Calculated properties

Ti2AlC (P63/mmc, no. 194), Ca replacing Al (CaAl) by r2SCAN -> Ca magnetic moment 0 Bohr magnetons, relaxation volume 10.4 Å³, shortest calcium-titanium distance 2.96 Å, shortest calcium-aluminum distance 3.14 Å